Within rVV10, a two-dimensional crystal of SnSiTe in P4/nmm, #129 (number of layers: 1) is found to have a mean nearest-neighbor separation of 2.956 angstrom, a thickness t measured between outermost atomic centres of 8.071 angstrom and a unit-cell edge length a of 3.789 angstrom.